Relaxed structures from a DFT study of these cases:
- an O vacancy with added F near the interface of nitrided SiO2 on the polar faces of 4H-SiC
- an O vacancy near the interface of nitrided SiO2 on the polar faces of 4H-SiC

They can include metastable forms and reference structures, such as a clean host or a free molecule. Learned potentials proposed many of the starting structures, and made any amorphous part.

A periodic cell (C83FH3N13O61Si122, charge -1), relaxed in r2SCAN:
283
Lattice="11.0972 0 0 -0.4268 11.089 0 -0.4669 -0.38 26.8402" pbc="T T T"
C 7.985 0.701 0.541
C 2.026 2.058 0.717
C 3.284 7.289 0.701
C 0.204 7.947 0.695
C 10.127 2.939 0.801
C 6.338 6.514 0.764
N 5.003 1.375 0.93
C 1.212 5.057 0.869
N 8.373 8.783 0.894
N 5.404 9.564 0.873
N 2.448 10.247 0.946
N 10.542 10.968 0.902
N 7.093 3.606 0.977
N 4.191 4.282 0.979
N 9.247 5.822 1.013
Si 9.726 1.133 1.314
Si 5.025 7.851 1.292
Si 1.992 8.549 1.343
Si 10.044 9.287 1.308
Si 7.102 10.005 1.262
Si 1.575 0.322 1.368
Si 6.68 1.899 1.358
Si 3.756 2.586 1.373
Si 0.762 3.33 1.433
Si 8.774 4.133 1.441
Si 5.84 4.774 1.446
Si 2.942 5.513 1.434
Si 8.046 7.074 1.415
Si 4.137 10.755 1.372
Si -0.161 6.248 1.475
C 9.681 1.13 3.218
C 6.709 1.852 3.248
C 4.992 7.769 3.206
C 1.99 8.494 3.237
C 10.123 9.236 3.218
C 7.127 10.026 3.191
C 1.576 0.375 3.256
C 3.711 2.587 3.266
C 0.744 3.33 3.298
C 8.829 4.084 3.306
C 5.854 4.824 3.309
C 2.881 5.56 3.3
C -0.121 6.284 3.324
C 7.978 7.053 3.287
C 4.14 10.73 3.256
Si 6.275 0.137 3.889
Si 3.285 0.865 3.903
Si 0.297 1.601 3.895
Si 8.405 2.349 3.901
Si 5.425 3.085 3.91
Si 2.451 3.825 3.924
Si 10.545 4.557 3.934
Si 7.555 5.324 3.934
Si 4.582 6.058 3.916
Si 1.589 6.782 3.918
Si 9.688 7.535 3.918
Si 6.698 8.294 3.872
Si 3.708 9.002 3.875
Si 0.72 9.735 3.885
Si 8.835 10.484 3.857
C 6.274 0.133 5.788
C 3.287 0.867 5.794
C 0.297 1.602 5.784
C 8.411 2.345 5.791
C 5.432 3.087 5.796
C 2.446 3.828 5.804
C 10.547 4.563 5.809
C 7.557 5.319 5.811
C 4.579 6.057 5.8
C 1.586 6.785 5.804
C 9.687 7.533 5.801
C 6.694 8.279 5.778
C 3.71 8.999 5.779
C 0.725 9.731 5.779
C 8.835 10.476 5.762
Si 1.578 0.365 6.412
Si 9.688 1.105 6.41
Si 6.707 1.853 6.432
Si 3.726 2.594 6.424
Si 0.733 3.329 6.423
Si 8.832 4.077 6.423
Si 5.851 4.817 6.435
Si 2.875 5.557 6.427
Si -0.13 6.298 6.423
Si 7.978 7.044 6.432
Si 4.994 7.779 6.428
Si 2.006 8.508 6.432
Si 10.116 9.255 6.425
Si 7.127 9.995 6.421
Si 4.14 10.724 6.425
C 1.58 0.36 8.289
C 9.688 1.099 8.286
C 6.707 1.855 8.316
C 3.733 2.596 8.298
C 0.733 3.329 8.299
C 8.827 4.08 8.291
C 5.848 4.814 8.318
C 2.877 5.556 8.301
C -0.135 6.301 8.295
C 7.981 7.039 8.319
C 4.992 7.772 8.315
C 2.004 8.505 8.324
C 10.118 9.257 8.315
C 7.127 9.992 8.312
C 4.138 10.722 8.317
Si 2.034 2.073 8.903
Si 10.089 2.829 8.894
Si 1.162 5.088 8.905
Si -0.122 -0.107 8.96
Si 7.988 0.627 8.965
Si 5 1.361 8.959
Si 7.131 3.583 8.958
Si 4.144 4.32 8.961
Si 9.266 5.795 8.952
Si 6.272 6.54 8.957
Si 3.287 7.274 8.967
Si 0.29 8.015 8.963
Si 8.411 8.767 8.955
Si 5.42 9.49 8.96
Si 2.427 10.23 8.965
C 10.082 2.827 10.74
C 5 1.36 10.847
C 2.046 2.062 10.758
C 7.136 3.588 10.843
C 1.165 5.098 10.761
C 9.269 5.788 10.845
C 6.274 6.537 10.848
C 8.413 8.773 10.841
C -0.118 -0.096 10.865
C 7.993 0.633 10.861
C 4.146 4.322 10.863
C 3.28 7.265 10.868
C 0.278 8.009 10.864
C 5.414 9.479 10.854
C 2.419 10.222 10.867
Si 0.729 3.325 11.173
Si 1.587 0.389 11.519
Si 9.703 1.152 11.516
Si 6.712 1.874 11.505
Si 3.709 2.592 11.479
Si 8.856 4.045 11.49
Si 5.867 4.811 11.496
Si 2.846 5.534 11.502
Si -0.125 6.264 11.504
Si 7.992 7.039 11.451
Si 4.988 7.746 11.506
Si 1.982 8.488 11.497
Si 10.117 9.274 11.491
Si 7.121 9.998 11.476
Si 4.136 10.722 11.471
C 0.738 3.32 12.892
C 7.998 7.05 13.308
C 9.747 1.163 13.424
C 6.684 1.88 13.356
C 3.691 2.607 13.382
C 8.889 4.02 13.376
C 5.904 4.82 13.402
C 2.832 5.5 13.432
C -0.124 6.239 13.45
C 4.971 7.716 13.425
C 1.967 8.475 13.379
C 10.117 9.291 13.389
C 7.11 10.007 13.353
C 4.123 10.699 13.35
C 1.6 0.406 13.498
Si 0.377 1.832 13.929
Si 2.222 3.733 13.902
Si -0.392 4.358 13.923
Si 7.676 5.307 13.927
Si 3.683 8.976 13.935
Si 6.234 0.156 13.953
Si 3.332 0.883 14.013
Si 5.438 3.103 13.997
Si 9.68 7.566 13.96
Si 6.705 8.26 13.983
Si 8.817 10.532 13.981
Si 4.56 5.951 14.06
Si 1.566 6.72 14.085
Si 0.716 9.737 14.073
Si 8.449 2.298 14.297
C 0.797 3.314 15.206
H 6.712 8.245 15.463
O 3.605 0.98 15.643
O 7.906 5.487 15.551
O 3.48 8.938 15.559
O 8.564 10.591 15.625
N 6.218 0.294 15.71
F 9.171 3.053 15.665
O 4.562 5.656 15.703
N 9.512 7.756 15.675
N 5.413 3.07 15.772
N 0.727 9.429 15.825
N 1.633 6.792 15.868
Si 7.899 0.731 16.025
Si 5.05 1.418 16.298
H 0.782 3.294 16.295
Si 2.123 8.437 16.292
Si 8.982 6.306 16.433
Si 5.034 4.473 16.732
O 10.357 5.441 16.718
Si -0.637 8.775 16.699
Si 0.606 6.258 17.177
O 7.909 0.955 17.637
O 6.127 5.162 17.734
O 0.034 7.689 17.728
O 3.922 3.928 17.827
O 8.239 6.76 17.771
O 2.585 8.43 17.822
O 4.888 1.495 17.921
O 9.754 9.669 17.851
Si 6.873 6.359 18.516
O 1.161 5.67 18.615
O 5.951 7.689 18.649
Si 3.985 2.584 18.738
O 0.275 0.663 18.803
O 2.493 2.006 18.943
Si 7.607 0.451 19.131
O 6.038 10.371 19.217
Si 9.985 10.501 19.201
Si 2.468 8.873 19.35
O 2.06 10.436 19.377
Si 1.709 0.757 19.548
O 8.976 -0.153 19.72
Si 5.545 8.881 19.671
O 7.365 1.772 20.046
O 7.417 5.859 19.954
Si 0.678 6.4 20.018
O 3.958 8.817 19.966
O 10.136 6.241 20.12
O 1.434 7.86 20.103
O 4.583 2.801 20.219
O -0.43 9.853 20.568
Si 8.798 5.527 20.73
O 8.915 3.894 20.792
O 6.239 8.5 21.077
O 1.409 0.893 21.152
Si 7.895 2.716 21.26
O 1.183 5.672 21.387
Si 5.122 2.624 21.723
Si 0.194 10.713 21.817
O 6.539 3.403 21.852
O 5.454 1.087 22.144
O 7.652 10.406 22.125
O 8.582 6.077 22.229
O 8.613 1.842 22.431
Si 6.627 9.214 22.452
O 10.537 0.115 22.784
O 4 3.124 22.762
O 1.245 9.929 22.78
Si 8.967 0.354 22.968
Si 1.291 5.786 22.989
O 5.349 9.826 23.228
O 2.35 6.919 23.443
O 7.328 8.138 23.389
Si 5.29 0.244 23.516
O 1.832 4.373 23.531
Si 7.728 6.591 23.476
O 6.393 5.693 23.674
O -0.094 6.131 23.74
O 3.726 0.219 23.84
Si 3.184 3.668 24.034
Si 2.033 10.367 24.134
O 8.603 0.033 24.535
O 4.59 7.325 24.696
O 6.127 0.877 24.776
O 4.186 4.693 24.786
Si 5.293 5.867 24.834
O 8.632 6.549 24.799
Si 2.99 7.53 24.787
O 2.566 9.065 24.908
O 1.515 0.141 25.115
O 2.647 2.541 25.066
Si 10.119 6.057 25.094
O -0.053 2.167 25.213
O 8.268 2.374 25.345
Si 7.594 0.872 25.502
O 9.971 4.475 25.461
Si 1.425 1.657 25.681
Si 9.731 2.916 25.824
O 2.523 6.716 26.121
O -0.296 7.148 26.123
O 6.126 5.866 26.212
H 0.788 4.684 26.619

A periodic cell (C83FH3N13O61Si122, net moment 1 μB), relaxed in r2SCAN:
283
Lattice="11.0972 0 0 -0.4268 11.089 0 -0.4669 -0.38 26.8402" pbc="T T T"
C 7.987 0.704 0.546
C 2.029 2.06 0.714
C 3.288 7.29 0.694
C 0.211 7.949 0.685
C 10.132 2.94 0.797
C 6.342 6.517 0.755
N 5.007 1.379 0.925
C 1.218 5.059 0.865
N 8.376 8.788 0.887
N 5.407 9.568 0.866
N 2.451 10.251 0.941
N 10.545 10.972 0.897
N 7.097 3.609 0.971
N 4.195 4.286 0.973
N 9.252 5.825 1.006
Si 9.731 1.136 1.309
Si 5.029 7.855 1.28
Si 1.996 8.553 1.332
Si 10.048 9.29 1.294
Si 7.105 10.009 1.254
Si 1.579 0.326 1.361
Si 6.682 1.904 1.352
Si 3.759 2.59 1.363
Si 0.766 3.333 1.426
Si 8.779 4.137 1.43
Si 5.844 4.778 1.436
Si 2.947 5.517 1.427
Si 8.051 7.077 1.403
Si 4.141 10.76 1.362
Si -0.156 6.251 1.466
C 9.685 1.136 3.214
C 6.711 1.859 3.243
C 4.995 7.775 3.198
C 1.994 8.499 3.229
C 10.127 9.241 3.209
C 7.13 10.031 3.185
C 4.143 10.736 3.249
C 1.579 0.381 3.25
C 3.714 2.594 3.259
C 0.747 3.336 3.292
C 8.833 4.09 3.298
C 5.857 4.83 3.302
C 2.884 5.566 3.294
C -0.118 6.29 3.317
C 7.981 7.059 3.278
Si 8.839 10.489 3.845
Si 6.278 0.143 3.878
Si 3.288 0.872 3.892
Si 0.301 1.607 3.885
Si 8.408 2.355 3.889
Si 5.428 3.092 3.899
Si 2.455 3.831 3.913
Si 10.549 4.563 3.922
Si 7.558 5.331 3.92
Si 4.585 6.065 3.904
Si 1.593 6.789 3.907
Si 9.691 7.541 3.904
Si 6.7 8.3 3.858
Si 3.711 9.009 3.863
Si 0.723 9.741 3.873
C 6.276 0.141 5.78
C 3.29 0.876 5.787
C 0.3 1.61 5.777
C 8.413 2.354 5.783
C 5.433 3.096 5.788
C 2.448 3.837 5.797
C 10.549 4.572 5.801
C 7.559 5.327 5.802
C 4.581 6.066 5.792
C 1.589 6.794 5.797
C 9.689 7.541 5.791
C 6.696 8.286 5.768
C 3.712 9.007 5.772
C 0.728 9.74 5.772
C 8.837 10.483 5.753
Si 1.581 0.374 6.397
Si 9.69 1.113 6.393
Si 6.707 1.863 6.415
Si 3.728 2.603 6.411
Si 0.736 3.338 6.407
Si 8.834 4.087 6.406
Si 5.853 4.827 6.419
Si 2.877 5.567 6.414
Si -0.126 6.308 6.408
Si 7.979 7.054 6.415
Si 4.995 7.788 6.415
Si 2.008 8.517 6.419
Si 10.118 9.262 6.409
Si 7.129 10.002 6.404
Si 4.141 10.733 6.411
C 1.583 0.371 8.28
C 9.689 1.11 8.274
C 6.707 1.867 8.306
C 3.734 2.608 8.291
C 0.736 3.342 8.29
C 8.828 4.093 8.28
C 5.848 4.826 8.309
C 2.878 5.567 8.294
C -0.131 6.314 8.285
C 7.981 7.051 8.308
C 4.992 7.782 8.308
C 2.006 8.517 8.318
C 10.12 9.267 8.305
C 7.127 10.001 8.3
C 4.139 10.733 8.31
Si -0.118 -0.098 8.938
Si 7.987 0.635 8.935
Si 4.999 1.373 8.941
Si 2.035 2.085 8.889
Si 10.094 2.842 8.868
Si 7.13 3.597 8.936
Si 4.144 4.333 8.948
Si 1.164 5.101 8.891
Si 9.269 5.812 8.927
Si 6.272 6.552 8.942
Si 0.292 8.028 8.95
Si 8.412 8.778 8.937
Si 5.419 9.5 8.944
Si 3.287 7.285 8.955
Si 2.428 10.241 8.952
C 10.086 2.841 10.72
C -0.113 -0.086 10.849
C 7.988 0.641 10.837
C 4.995 1.374 10.84
C 2.046 2.076 10.752
C 7.137 3.602 10.832
C 1.164 5.113 10.754
C 9.273 5.812 10.827
C 6.274 6.551 10.84
C 8.414 8.787 10.831
C 5.411 9.49 10.845
C 4.146 4.336 10.858
C 3.277 7.278 10.863
C 0.279 8.026 10.859
C 2.419 10.237 10.863
Si 0.733 3.341 11.158
Si 8.867 4.077 11.43
Si 7.991 7.055 11.434
Si 1.589 0.404 11.508
Si 9.706 1.154 11.452
Si 6.702 1.879 11.453
Si 3.705 2.609 11.468
Si 5.865 4.828 11.481
Si 2.844 5.548 11.493
Si -0.121 6.286 11.489
Si 4.983 7.757 11.494
Si 1.983 8.504 11.491
Si 10.117 9.288 11.48
Si 7.118 10.004 11.452
Si 4.135 10.733 11.461
C 0.735 3.333 12.883
C 6.69 1.887 13.338
C 8.903 4.066 13.336
C 8 7.064 13.299
C 7.108 10.011 13.336
C 4.132 10.721 13.344
C 9.718 1.183 13.373
C 3.691 2.622 13.379
C 5.906 4.835 13.397
C 2.824 5.512 13.433
C -0.128 6.264 13.447
C 4.964 7.727 13.42
C 1.965 8.496 13.377
C 10.109 9.323 13.387
C 1.591 0.427 13.503
Si 6.255 0.156 13.942
Si 0.361 1.85 13.918
Si 8.406 2.383 13.925
Si 2.213 3.746 13.899
Si -0.375 4.394 13.901
Si 7.665 5.338 13.922
Si 3.681 8.995 13.934
Si 3.337 0.899 14.017
Si 5.426 3.132 14.003
Si 9.676 7.594 13.961
Si 6.697 8.263 13.958
Si 8.793 10.56 13.959
Si 4.551 5.963 14.062
Si 1.567 6.745 14.09
Si 0.713 9.755 14.078
C 0.734 3.315 15.205
H 6.717 8.28 15.445
F 8.431 2.441 15.525
O 7.956 5.461 15.538
O 3.645 0.997 15.638
O 3.483 8.958 15.56
O 8.555 10.697 15.588
N 6.248 0.315 15.679
O 4.554 5.659 15.701
N 9.503 7.784 15.675
N 5.414 3.088 15.763
N 0.73 9.444 15.83
N 1.635 6.813 15.872
Si 5.086 1.448 16.304
H 0.717 3.293 16.294
Si 2.131 8.457 16.307
Si 8.988 6.327 16.437
Si 7.188 10.772 16.531
Si 5.031 4.482 16.74
O 10.361 5.456 16.708
Si -0.629 8.788 16.707
Si 0.613 6.27 17.185
O 6.13 5.18 17.719
O 0.03 7.699 17.732
O 7.8 0.734 17.763
O 3.936 3.913 17.835
O 8.228 6.777 17.761
O 2.591 8.453 17.836
O 9.735 9.689 17.845
O 4.917 1.493 17.92
Si 6.885 6.347 18.539
O 1.163 5.665 18.609
O 5.976 7.675 18.736
O 0.318 0.628 18.811
Si 4.016 2.574 18.76
O 2.531 1.986 18.986
Si 10.017 10.48 19.227
Si 7.612 0.381 19.328
Si 2.476 8.852 19.384
O 2.113 10.425 19.433
O 6.029 10.327 19.481
Si 1.739 0.737 19.588
O 9.032 -0.185 19.821
Si 5.539 8.804 19.816
O 7.449 5.787 19.939
Si 0.686 6.375 20.031
O 3.946 8.73 20.03
O 7.423 1.771 20.125
O 10.146 6.219 20.124
O 1.427 7.837 20.102
O 4.648 2.801 20.222
O -0.374 9.804 20.561
Si 8.813 5.527 20.77
O 8.946 3.903 20.913
O 1.394 0.873 21.181
O 6.207 8.376 21.219
Si 7.927 2.716 21.355
O 1.199 5.645 21.39
Si 5.138 2.615 21.747
Si 0.203 10.668 21.833
O 6.555 3.387 21.921
O 5.452 1.072 22.16
O 8.57 6.179 22.22
O 7.591 10.394 22.159
O 8.645 1.814 22.496
Si 6.6 9.186 22.547
O 10.517 0.019 22.785
O 3.986 3.114 22.75
O 1.266 9.904 22.793
Si 8.961 0.306 23
Si 1.297 5.777 22.993
O 5.308 9.813 23.28
O 2.347 6.92 23.441
Si 5.279 0.245 23.541
O 1.835 4.37 23.548
Si 7.731 6.614 23.509
O 7.339 8.17 23.52
O 6.4 5.704 23.664
O -0.097 6.122 23.728
O 3.714 0.234 23.86
Si 3.188 3.657 24.036
Si 2.038 10.358 24.151
O 8.602 -0.001 24.567
O 4.591 7.314 24.688
O 6.13 0.883 24.786
O 4.203 4.676 24.778
Si 5.298 5.859 24.826
O 8.639 6.508 24.821
Si 2.994 7.523 24.785
O 2.581 9.06 24.924
O 1.509 0.126 25.125
O 2.651 2.53 25.067
Si 10.135 6.042 25.094
O -0.053 2.147 25.205
O 8.275 2.364 25.344
Si 7.596 0.866 25.512
O 10 4.46 25.461
Si 1.426 1.648 25.678
Si 9.74 2.904 25.819
O 2.529 6.704 26.116
O -0.282 7.143 26.115
O 6.131 5.863 26.205
H 0.797 4.685 26.615

A periodic cell (C83FH3N13O61Si122, charge -1), relaxed in r2SCAN:
283
Lattice="11.0972 0 0 -0.4268 11.089 0 -0.4669 -0.38 26.8402" pbc="T T T"
C 7.99 0.702 0.541
C 2.033 2.059 0.709
C 3.29 7.287 0.689
C 0.212 7.945 0.679
C 10.135 2.937 0.793
C 6.344 6.513 0.75
N 5.009 1.376 0.921
C 1.221 5.056 0.861
N 8.378 8.785 0.882
N 5.409 9.565 0.862
N 2.454 10.248 0.938
N 10.547 10.969 0.893
N 7.098 3.606 0.967
N 4.197 4.282 0.969
N 9.254 5.821 1.001
Si 7.108 10.007 1.25
Si 9.732 1.133 1.305
Si 6.685 1.9 1.349
Si 5.031 7.851 1.276
Si 1.998 8.549 1.328
Si 10.05 9.287 1.291
Si 1.581 0.323 1.356
Si 3.762 2.587 1.36
Si 0.769 3.33 1.422
Si 8.781 4.133 1.427
Si 5.846 4.775 1.433
Si 2.949 5.513 1.423
Si 8.052 7.074 1.399
Si 4.143 10.756 1.359
Si -0.154 6.248 1.461
C 1.581 0.377 3.245
C 9.687 1.132 3.208
C 6.713 1.855 3.238
C 4.997 7.771 3.192
C 1.996 8.495 3.224
C 10.129 9.237 3.204
C 7.132 10.027 3.179
C 4.145 10.732 3.245
C 3.716 2.59 3.255
C 0.75 3.332 3.288
C 8.835 4.086 3.293
C 5.859 4.826 3.297
C 2.886 5.562 3.289
C -0.116 6.286 3.311
C 7.983 7.055 3.272
Si 8.841 10.485 3.843
Si 6.28 0.138 3.876
Si 3.29 0.868 3.89
Si 0.303 1.603 3.882
Si 8.41 2.351 3.887
Si 5.43 3.087 3.897
Si 2.457 3.827 3.911
Si 10.551 4.559 3.919
Si 7.56 5.326 3.918
Si 4.587 6.061 3.902
Si 1.595 6.785 3.904
Si 9.693 7.537 3.901
Si 6.702 8.296 3.856
Si 3.713 9.004 3.861
Si 0.725 9.737 3.87
C 8.839 10.478 5.747
C 6.278 0.136 5.775
C 3.292 0.872 5.782
C 0.302 1.605 5.772
C 8.415 2.349 5.777
C 5.435 3.091 5.784
C 2.451 3.832 5.792
C 10.552 4.567 5.795
C 7.561 5.322 5.796
C 4.583 6.061 5.787
C 1.591 6.789 5.791
C 9.691 7.536 5.786
C 6.697 8.281 5.762
C 3.714 9.003 5.766
C 0.73 9.735 5.766
Si 1.583 0.369 6.397
Si 9.692 1.108 6.392
Si 6.71 1.857 6.415
Si 3.73 2.598 6.41
Si 0.738 3.333 6.406
Si 8.836 4.082 6.404
Si 5.855 4.822 6.419
Si 2.879 5.561 6.412
Si -0.124 6.303 6.406
Si 7.981 7.049 6.414
Si 4.997 7.783 6.414
Si 2.011 8.512 6.418
Si 10.12 9.258 6.409
Si 7.131 9.998 6.404
Si 4.144 10.728 6.411
C 1.584 0.365 8.275
C 9.691 1.103 8.268
C 6.709 1.861 8.301
C 3.736 2.602 8.286
C 0.738 3.335 8.283
C 8.83 4.087 8.273
C 5.85 4.82 8.303
C 2.88 5.561 8.288
C -0.129 6.309 8.278
C 7.983 7.045 8.301
C 4.994 7.777 8.302
C 2.008 8.512 8.311
C 10.121 9.262 8.299
C 7.129 9.995 8.294
C 4.141 10.728 8.305
Si -0.117 -0.103 8.94
Si 7.989 0.629 8.938
Si 5.002 1.367 8.943
Si 2.037 2.079 8.89
Si 10.096 2.836 8.869
Si 7.133 3.591 8.936
Si 4.146 4.327 8.948
Si 1.165 5.094 8.889
Si 9.271 5.806 8.925
Si 6.274 6.546 8.941
Si 0.294 8.023 8.949
Si 8.414 8.773 8.938
Si 5.422 9.495 8.946
Si 3.289 7.28 8.954
Si 2.43 10.236 8.953
C 2.048 2.069 10.747
C 10.088 2.834 10.715
C 1.166 5.106 10.748
C -0.111 -0.091 10.845
C 7.99 0.633 10.832
C 4.998 1.369 10.836
C 7.14 3.596 10.826
C 9.276 5.804 10.817
C 6.276 6.544 10.832
C 8.415 8.781 10.824
C 5.413 9.485 10.84
C 4.148 4.33 10.852
C 3.278 7.271 10.855
C 0.28 8.02 10.851
C 2.421 10.232 10.857
Si 0.734 3.333 11.157
Si 8.869 4.07 11.431
Si 7.994 7.048 11.43
Si 1.591 0.397 11.512
Si 9.704 1.146 11.463
Si 6.707 1.871 11.46
Si 3.709 2.602 11.471
Si 5.868 4.82 11.482
Si 2.846 5.542 11.492
Si -0.12 6.28 11.487
Si 4.985 7.752 11.494
Si 1.984 8.499 11.488
Si 10.116 9.283 11.485
Si 7.12 9.999 11.464
Si 4.138 10.727 11.467
C 0.736 3.324 12.88
C 6.697 1.879 13.335
C 8.905 4.059 13.329
C 8.005 7.052 13.284
C 7.11 10.003 13.334
C 4.133 10.715 13.338
C 9.717 1.174 13.373
C 3.694 2.615 13.374
C 5.907 4.827 13.391
C 2.825 5.505 13.426
C -0.126 6.256 13.438
C 4.962 7.718 13.408
C 1.967 8.489 13.368
C 10.11 9.315 13.378
C 1.594 0.422 13.497
Si 0.356 1.839 13.917
Si 8.408 2.372 13.934
Si 2.216 3.736 13.895
Si -0.375 4.386 13.896
Si 7.668 5.332 13.915
Si 3.685 8.992 13.929
Si 6.264 0.146 13.976
Si 3.344 0.89 14.023
Si 5.434 3.119 14.008
Si 9.675 7.591 13.956
Si 6.702 8.255 13.956
Si 8.787 10.551 14.005
Si 4.554 5.958 14.056
Si 1.568 6.739 14.082
Si 0.709 9.748 14.069
C 0.736 3.309 15.199
H 6.724 8.273 15.442
F 8.446 2.472 15.524
O 7.95 5.46 15.53
O 3.639 1.005 15.64
O 3.476 8.944 15.551
O 8.574 10.66 15.606
N 6.244 0.286 15.678
O 4.553 5.653 15.691
N 9.502 7.775 15.668
N 5.417 3.082 15.761
N 0.727 9.437 15.816
N 1.631 6.805 15.861
Si 5.119 1.413 16.293
H 0.718 3.288 16.288
Si 2.123 8.452 16.297
Si 8.979 6.327 16.433
Si 7.128 10.485 16.644
Si 5.035 4.473 16.73
O 10.352 5.447 16.699
Si 10.452 8.804 16.697
Si 0.599 6.27 17.169
O 7.751 0.718 17.722
O 6.125 5.182 17.712
O 0.018 7.696 17.712
O 3.935 3.915 17.829
O 8.226 6.765 17.765
O 2.58 8.449 17.827
O 4.907 1.486 17.911
O 9.794 9.711 17.863
Si 6.875 6.35 18.536
O 1.155 5.671 18.598
Si 4.019 2.57 18.743
O 5.95 7.654 18.769
O 0.296 0.683 18.855
O 2.531 2 18.995
Si 10.003 10.515 19.235
Si 7.594 0.389 19.273
Si 2.467 8.862 19.369
O 2.085 10.433 19.41
Si 1.734 0.754 19.594
O 6.001 10.357 19.565
O 9.01 -0.173 19.818
Si 5.53 8.82 19.815
O 7.444 5.774 19.934
Si 0.679 6.387 20.013
O 3.93 8.745 20.027
O 7.419 1.779 20.106
O 10.142 6.221 20.123
O 1.413 7.85 20.093
O 4.649 2.804 20.212
O -0.385 9.833 20.575
Si 8.809 5.522 20.758
O 8.954 3.9 20.916
O 1.427 0.877 21.2
O 6.181 8.366 21.23
Si 7.927 2.708 21.331
O 1.2 5.657 21.376
Si 5.145 2.616 21.729
Si 0.209 10.683 21.838
O 6.561 3.386 21.915
O 5.452 1.076 22.159
O 8.568 6.176 22.213
O 7.62 10.366 22.168
O 8.635 1.807 22.487
Si 6.601 9.18 22.541
O 3.995 3.117 22.742
O 10.533 0.044 22.803
O 1.263 9.901 22.8
Si 8.968 0.305 22.991
Si 1.299 5.78 22.976
O 5.325 9.823 23.293
O 2.35 6.919 23.437
Si 5.285 0.251 23.538
O 1.837 4.371 23.531
Si 7.728 6.608 23.499
O 7.325 8.158 23.526
O 6.4 5.691 23.663
O -0.091 6.121 23.721
O 3.72 0.232 23.865
Si 3.189 3.657 24.02
Si 2.044 10.356 24.15
O 8.605 0.007 24.565
O 4.593 7.31 24.69
O 6.129 0.895 24.789
O 4.197 4.675 24.775
Si 5.298 5.853 24.821
O 8.639 6.498 24.812
Si 2.996 7.521 24.78
O 2.586 9.057 24.925
O 1.517 0.123 25.13
O 2.648 2.534 25.056
Si 10.137 6.04 25.084
O -0.05 2.144 25.204
O 8.276 2.37 25.344
Si 7.598 0.871 25.505
O 10.009 4.458 25.459
Si 1.431 1.647 25.672
Si 9.743 2.903 25.814
O 2.528 6.701 26.112
O -0.283 7.141 26.108
O 6.131 5.854 26.202
H 0.8 4.681 26.611
